DFT results

r2SCAN+rVV10+SOC gives In2S2Se (R-3m) a CBM effective mass of 0.24 m_0.
r2SCAN predicts that In2Ga2PAs3 (R3m) (at 4 GPa) has a volume per atom of 23.6 Å3/atom.
PET-MAD-S 1.6 (machine-learned potential) predicts that YRhTe (F-43m) (-0.8% biaxial strain in the (111) plane) has a volume per atom of 22.8 Å3/atom.
PBEsol predicts that SrCu2 (P6/mmm) (on the lattice of SrZn2) (remark: without LO-TO splitting) has an ω_max(Γ) of 124 cm⁻¹.